Calculated properties

According to r²SCAN, an O atom (bonded to 1 Ga and 2 Zn; to 1 Ga and 3 Zn without the defect; 1.70 Å from the defect) at interstitial H (charge +1; as a hydroxyl; nearest metals Zn at 2.5 Å, In at 2.6 Å, Ga at 2.9 Å, Zn at 2.9 Å and Zn at 3.1 Å) in a-InGaZnO4 cooled at a rate of 3 × 10¹² K/s (remark: such values missed their lab check; a learned potential made the glass; includes a lasting rearrangement of the glass) has a ¹⁷O QCC (C_Q) of 3.18 MHz and a η_Q of 0.49.